Task: estimate the r2SCAN+SOC result for the Na_Ca defect in TaCaBa2O6 in C2/m, no. 12 (1 in every 4 substituted) (remark: doubtful: it includes the strain energy of another functional's geometry).
Answer: energy of substitution 5.33 eV

Task: estimate the PET-OMat-S+D3(BJ) (machine-learned potential) result for the Ag_Mg defect in ordered Mg0.25Cd0.5Hg0.25S in I-42m, no. 121 (1 in every 4 substituted).
Answer: energy of substitution 3.36 eV

Task: estimate the r2SCAN+SOC result for Y substituting for Sr in SrMgPt2Zn in I-4m2 (1 in 5) (remark: doubtful: it includes the strain energy of another functional's geometry).
Answer: energy of substitution -0.54 eV

Q: What does PET-OMat-S (machine-learned potential) give for the Pb_Al defect in Al2ZnNi3 in P4/mmm, no. 123 (1 in every 8 substituted)?
A: The energy of substitution is 3.00 eV.

Task: estimate the r2SCAN result for the Ga_Zn defect in Zn2AgSr3Ba3 in P31m, no. 157 (1 in every 6 substituted).
Answer: energy of substitution -0.65 eV

Q: What does PBEsol give for the Si_P defect in PNO in P32, no. 145 (1 in every 18 substituted)?
A: The energy of substitution is 0.02 eV.

Task: estimate the N12 result for the Fe_Nb defect in niobium tetratelluride (NbTe4) in C2/c, no. 15 (1 in every 6 substituted) (remark: doubtful: it includes the strain energy of another functional's geometry).
Answer: energy of substitution 2.45 eV

Q: What does r2SCAN give for the Au_Nb defect (site 2 of 2) in IrNb in Pmma, no. 51 (1 in every 12 substituted)?
A: The energy of substitution is 1.24 eV.

Task: estimate the optB88-vdW result for As substituting for Se in Pb3S2Se in C2/c (1 in 6) (remark: doubtful: it includes the strain energy of another functional's geometry).
Answer: energy of substitution 1.57 eV

Q: What does HSE06 give for Cu substituting for Pd in Zr3PtPd2Al3 in P31m (1 in 6)?
A: The energy of substitution is 1.55 eV.

Q: What does PET-OMat-S (machine-learned potential) give for the Ru_Ga defect in Heusler GaMnCo2 (1 in every 8 substituted)?
A: The energy of substitution is 1.85 eV.

Task: estimate the PBEsol result for the Ca_Mg defect (next to 4 Ir, 4 Li and 6 Mg) in IrMgLi2 in P-43m, no. 215 (1 in every 8 substituted).
Answer: energy of substitution 0.41 eV